r2SCAN+SOC + Boltzmann transport with a constant mean free path predicts that La7Ir3 (P6_3mc) (r2SCAN structure) (remark: the same calculation in r2SCAN missed its lab check) has an apparent carrier density from the size of the mean Hall coefficient at 295 K of 3.11 ×10²² cm⁻³ and a Hall mobility at 295 K per nm of mean free path of 0.598 cm²/(V s).
r2SCAN predicts that the (413) twin boundary in C11b WSi2 (remark: not checked against measurements) has a work of separation of 3.23 J/m².
r2SCAN-D4//PBE0-D3(BJ) predicts that gaseous WOCl has an energy of the broken-symmetry doublet relative to the quartet of 35.9 kJ/mol.
PBEsol gives a 4-atom Ir cluster on TiN(111), with a full layer of NH in the places of the next N (lowest form found, unreacted with the surface) (remark: the same calculation in r2SCAN+rVV10 missed its lab check; rests on an intact structure that is metastable against reacting with the surface; an idealized termination) a binding energy per atom against isolated adatoms (positive if bound) of 0.64 eV, an energy to detach one atom as an isolated adatom of 1.46 eV, an energy per atom relative to the bulk metal of 3.30 eV, a binding energy per atom against free atoms (positive if bound) of 5.07 eV and an energy to split into adsorbed clusters of 2 and 2 atoms of 2.63 eV.
r2SCAN predicts that Nd-substituted GaN in the layered hexagonal phase, kept flat, with Nd at 16.7% cation-site occupancy (stress-free, one quasi-random Ga40Nd8N48 cell) (remark: not checked against measurements) has an energy relative to the wurtzite phase of 397.5 meV per formula unit.
ωB97M-V//r2SCAN+rVV10 predicts that the reaction O-H* + MoO2Cl2 → O-MoO2Cl* + HCl at a full inhibitor layer of bis(dimethylamino)dimethylsilane (bound by SiMe2(NMe2)2 + H* → SiC4H12N* + C2H7N; 1.8 per nm²), less one molecule per cell, on amorphous Al2O3 film surface with an areal OH density of 7.2/nm² (1.11 nm² cell) (remark: not checked against measurements; one patch of a glass that a learned potential made; the slab has a lower form) has a transition-state energy (relative to the separated reactants) of -0.59 eV, an activation barrier (from the adsorbed state) of 0.81 eV, a reaction energy (from the separated reactants to the adsorbed products) of -1.24 eV and a reaction energy (from the separated reactants to the separated products) of -0.79 eV.
r2SCAN+rVV10 predicts that one H2O molecule in PSG with a 1:8 P:Si atomic ratio (modeled as Si32P4O74) (at one cell's lowest site, centred 2.3 Å from the nearest atom of the undisturbed glass, closest contact H to O 2.00 Å) (remark: not checked against measurements; the glass is a bond-switching model) has a solution energy (from the free gas, negative if bound) of -0.61 eV and a zero-point correction to the solution energy of 0.13 eV.
LC-ωPBE-D3(BJ)/SMD//B3LYP-D4 predicts that the splitting of the silicon–hydrogen bond of Si(SiH3)3–H (a cluster mimicking silicon) by HF dissolved in water (3 further explicit waters, etchant at 1 mol/L, direct path with no adduct) (remark: this method missed its lab check) has a Gibbs energy of the reactant complex relative to the separated reactants (25 °C) of 31.3 kJ/mol, a Gibbs energy of the transition state relative to the separated reactants (Si-F forms, Si-H breaks and 4 H transfers, 25 °C) of 109.7 kJ/mol and a Gibbs energy of the product complex relative to the separated reactants (25 °C) of -15.2 kJ/mol.
HSE06 ΔSCF on r2SCAN+rVV10 geometries predicts that a C atom (in C8H13HfO; bonded to 3 H and O) of the adsorbed product of the step O-H* + Hf(MeCp)2Me(OMe) → O-Hf(MeCp)Me(OMe)* + MeCpH on hydroxylated m-HfO2(-111) with terminal and bridging OH coverages of 2.3 and 2.3 nm⁻² (coverage 0.76 per nm²) (remark: its lab check passed, but had no case like this; the product may have lower forms) has a core-level C 1s binding energy (from the vacuum level of the adsorbate-free surface, calibrated to one measured line) of 291.40 eV.
PBEsol on HSE06 geometries predicts that a Hf vacancy defect in hafnium zirconate (Pc) (polar orthorhombic phase, Hf and Zr in alternate (001) planes, charge -1, spin 1/2, about C1 symmetry, nucleus: Zr with 7 O at 2.07 to 2.42 Å, 3.26 Å from the atom with the most spin) (remark: the state is in doubt; the isotropic part is numerically unsure by about 3 MHz; the isotropic part lacks core polarization) has an isotropic ⁹¹Zr hyperfine coupling a of 3.67 MHz.
r2SCAN predicts that an unsupported (001) film with a thickness of 1.7 nm, made of titanium disilicide (Fddd) (with a the shortest axis and c the longest, 8 atomic layers, with 5.1 N atoms/nm² adsorbed in an ordered layer on the top face, 300 K, current along [1-10]) (remark: not checked against measurements; magnetic here, unlike the bulk, perhaps spuriously; functionals differ widely on its moments) has a ballistic conductance per width (Fermi level shifted by -0.2 eV) of 10.8 G₀/nm, a ballistic conductance per width (Fermi level shifted by -0.1 eV) of 10.0 G₀/nm, a ballistic conductance per width (Fermi level shifted by +0.1 eV) of 9.50 G₀/nm and a ballistic conductance per width (Fermi level shifted by +0.2 eV) of 9.99 G₀/nm.
RPBE ΔSCF on r2SCAN+rVV10 geometries predicts that a Cl atom (in Cl5Si2; bonded to Si, and to Cu of the surface) of reacted Si2Cl6 (split into Cl5Si2 (on Cu) and Cl (on Cu)) on pristine Cu(111) (coverage 1.14 per nm²) (remark: not checked against measurements; other products may be lower) has a core-level Cl 2p3/2 binding-energy shift (relative to Cl bonded to Si in gaseous Si2Cl6, after adding the adsorbate-free surface's work function) of -2.09 eV.
HISS + one-dimensional multiphonon theory with HSE06 coupling gives a Pt-for-Si substitution in zinc-blende SiGe (an ordered alloy, net spin 1 μB at charge +1 and 2 μB at charge 0) (remark: the same atoms are lower as another defect; the spin is unsure; from an extrapolated curve; other routes probably dominate; such values missed their lab check badly, and real capture can be far faster) a direct multiphonon capture cross-section at 300 K (hole capture at charge 0) of 9.5e-17 cm².
r2SCAN+rVV10//rev-vdW-DF2 gives the surface reaction Ru(CO)4(ads) + O(ads) → Ru(CO)3(ads) + CO2(ads) on Ru(0001) (remark: this method puts whole depositions too far uphill) a reaction energy (each species adsorbed separately) of 0.99 eV.
PBEsol ΔSCF on r2SCAN+rVV10 geometries predicts that a Si atom (in C6H18N3Si; bonded to 3 N, and to O of the surface) of the adsorbed product of the step O-H* + SiH(NMe2)3 → O-Si(NMe2)3* + H2 on α-cristobalite SiO2(101) slab with single (Q3) silanols at a coverage of 4.9 nm⁻² (coverage 0.61 per nm²) (remark: not checked against measurements; the product may have lower forms) has a core-level Si 2p3/2 binding-energy shift (relative to Si bonded to H and 3 N in gaseous SiH(NMe2)3) of 0.81 eV.
r2SCAN+rVV10//rev-vdW-DF2 gives the F-transfer step from adsorbed IrF3 to the Ir(111) surface, IrF3* → IrF2* + F* (remark: the same calculation in rev-vdW-DF2 missed its lab check) an activation barrier from the adsorbed reactant of 0.71 eV.
r2SCAN+rVV10 predicts that a free-standing (010) nanosheet of β-Ga2O3 (C2/m) containing 5 layers of cations (indexed on a 12.2 × 3.0 × 5.8 Å cell, bare) (remark: not checked against measurements; it may have no barrier to the lower form; only metastable; the k-mesh can miss a band edge) has an ionisation energy (face with the higher vacuum level) of 7.12 eV, an ionisation energy (face with the lower vacuum level) of 6.36 eV, an electron affinity (face with the higher vacuum level) of 5.30 eV, an electron affinity (face with the lower vacuum level) of 4.53 eV and a computed band gap (counting any surface states) of 1.83 eV.
r2SCAN predicts that an ordered substitutional alloy with Al occupying 1/2 of the Ga sites in gallium mononitride (P6_3mc) (wurtzite structure, neutral GaAlN2 cell of symmetry P3m1, Al fills whole (0001) planes, in tension along [0001], other stresses relaxed) has a distance between the Ga-N neighbours that the load stretches most (at 12.5% tensile strain) of 2.201 Å, a distance between the Ga-N neighbours that the load stretches most (at 15% tensile strain) of 2.306 Å, a distance between the Ga-N neighbours that the load stretches most (at 16.2% tensile strain) of 2.364 Å and a distance between the Ga-N neighbours that the load stretches most (at 17.5% tensile strain) of 2.452 Å.
r2SCAN predicts that a B-for-O substitution in magnesium aluminium oxide spinel (Fd-3m) (remark: the spin is unsure) has a unpaired electrons (charge +5) of 0.0, a unpaired electrons (charge +3) of 0.0, a unpaired electrons (charge +2) of 1, a unpaired electrons (charge +1) of 0.0, a unpaired electrons (charge 0) of 3 and a unpaired electrons (charge -1) of 2.
PBEsol ΔSCF on r2SCAN geometries predicts that an Ag-for-In substitution in bixbyite diindium trioxide (charge 0, on the In site with 6 O at 2.13 to 2.23 Å, atom: O with 3 In at 2.06 to 2.13 Å and 1 Ag at 2.53 Å, 2.5 Å from the defect) (remark: such values missed their lab check) has a core-level O 1s binding-energy shift (relative to the perfect crystal) of -0.58 eV.
rev-vdW-DF2 predicts that the reaction CH2NH* → CH2N* + H* on Ru/Si-terminated CsCl-type RuSi(110) has a N-H distance in the transition state (breaking bond) of 1.38 Å, a magnitude of the transition state's imaginary frequency (rigid slab) of 1133 cm-1, a net Bader charge on the adsorbate in the transition state of -0.86 e and a zero-point correction to the forward barrier of -0.17 eV.
r2SCAN gives wurtzite Al0.67Sc0.33N with In on 8.33% of the cation sites (stress-free, one quasi-random Al28Sc16In4N48 cell) a static permittivity perpendicular to c (at fixed strain) of 9.76 and a static permittivity along c (at fixed strain) of 12.99.
r2SCAN predicts that bcc W(110) with 7.9 H atoms per nm², deposited at random and annealed (mean of 2 samples, 114 Å² surface cell) has a mean W-H bond length between added atoms and the substrate of 1.99 Å.
r2SCAN gives an O atom (of a hydroxyl; neighbours In at 2.11 Å (which has 4 O), In at 2.18 Å (6 O); H at 0.992 Å; 0.99 Å from the defect) at an O vacancy holding two H (charge +2; as one H on metal and a hydroxyl; the missing O was bonded to 2 In and 2 Zn; nearest metals Zn at 1.9 Å, In at 2.0 Å, In at 2.3 Å, Zn at 3.0 Å and Zn at 3.5 Å) in amorphous In-Zn oxide (In:Zn = 1:2) (remark: not checked against measurements; a learned potential made the glass; without the cell's charged background, about 0.2 eV higher per unit of positive charge; with the core hole its sign may differ) an initial-state O 1s binding-energy shift (relative to its element's mean in the defect-free film) of 0.38 eV and an initial-state O 1s binding-energy shift (relative to the same atom without the defect) of 0.73 eV.